Simulation summary

With mBEEF, we obtain for Bi$_\text{S}$ in luzonite Cu$_{3}$AsS$_{4}$ (1 of 16 replaced) (remark: doubtful: it includes the strain energy of another functional's geometry) a ΔE$_{sub}$ of 1.60 eV.
With HSE06, we obtain for Al$_\text{Si}$ in tetragonal LaCu$_{2}$GeSi in I4mm, tetragonal (1 of 5 replaced) a ΔE$_{sub}$ of 0.47 eV.
With PET-OMat-S (machine-learned potential), we obtain for Ga$_\text{Al}$ (next to 10 Al and 3 Co) in hexagonal Co$_{2}$Al$_{5}$ intermetallic in P6$_{3}$/mmc, hexagonal (1 of 20 replaced) a ΔE$_{sub}$ of 0.30 eV.
Calculations on Al$_\text{Sn}$ in monoclinic Hf$_{5}$SnSb$_{2}$ (hafnium tin antimonide) in C2/c, monoclinic (1 of 4 replaced) with MS-PBEl (remark: doubtful: it includes the strain energy of another functional's geometry) yield a ΔE$_{sub}$ of -0.51 eV.
With BLYP, we obtain for Se$_\text{Mg}$ in tetragonal MgC$_{2}$ (magnesium carbide) in P4$_{2}$/mnm, tetragonal (1 of 16 replaced) (remark: doubtful: it includes the strain energy of another functional's geometry) a ΔE$_{sub}$ of 5.46 eV.
With r2SCAN, we obtain for Pt substituting for Sn in Cu2ZnSnS4 in I-42m (1 in 4) a ΔE$_{sub}$ of 1.78 eV.
With r2SCAN+rVV10, we obtain for Si$_\text{Ga}$ in orthorhombic ZrAuGa intermetallic in Pnma, orthorhombic (1 of 8 replaced) (remark: doubtful: it includes the strain energy of another functional's geometry) a ΔE$_{sub}$ of -0.13 eV.
Calculations on Mn$_\text{Ru}$ (14-fold site) in tetragonal Ru$_{2}$PtNiAl$_{4}$ intermetallic in P4mm, tetragonal (1 of 8 replaced) with HSE06 yield a ΔE$_{sub}$ of 1.24 eV.
Calculations on Cd$_\text{Ca}$ (site 3 of 3) in 5H-CaAlSi in P-6m2, hexagonal (1 of 15 replaced) with r2SCAN (remark: doubtful) yield a ΔE$_{sub}$ of 2.47 eV.
Calculations on Ga$_\text{V}$ in quadruple perovskite CaPd$_{3}$V$_{4}$O$_{12}$ (1 of 8 replaced) with SCAN+rVV10 (remark: doubtful: it includes the strain energy of another functional's geometry) yield a ΔE$_{sub}$ of 2.28 eV.
With N12, we obtain for N$_\text{O}$ (site 2 of 2) in rhombohedral ZnCr$_{2}$SnO$_{6}$ (zinc chromium tin oxide) in R3, rhombohedral (1 of 24 replaced) (remark: doubtful: it includes the strain energy of another functional's geometry) a ΔE$_{sub}$ of 3.77 eV.
With LDA, we obtain for C$_\text{As}$ (3-fold site) in monoclinic As$_{2}$Se$_{3}$ in C2/m, monoclinic (1 of 12 replaced) (remark: doubtful: it includes the strain energy of another functional's geometry) a ΔE$_{sub}$ of 3.51 eV.
With MS-B86bl, we obtain for Cu substituting for Ni in Ir4Ni in R-3m (1 in 7) (remark: doubtful: it includes the strain energy of another functional's geometry) a ΔE$_{sub}$ of 0.13 eV.
With PBEsol, we obtain for Li$_\text{Zn}$ in hexagonal Zr$_{5}$ZnSb$_{3}$ (zirconium zinc antimonide) in P6$_{3}$/mcm, hexagonal (1 of 4 replaced) a ΔE$_{sub}$ of 1.13 eV.
With PET-OMat-S (machine-learned potential), we obtain for Cl$_\text{As}$ in tetragonal CdAs$_{2}$ (cadmium arsenide) in I4$_{1}$22, tetragonal (1 of 16 replaced) a ΔE$_{sub}$ of 0.08 eV.
With GAM, we obtain for Mo$_\text{Sc}$ (site 3 of 3) in monoclinic Sc$_{5}$S$_{6}$ (scandium sulfide) in C2/m, monoclinic (1 of 15 replaced) a ΔE$_{sub}$ of 3.82 eV.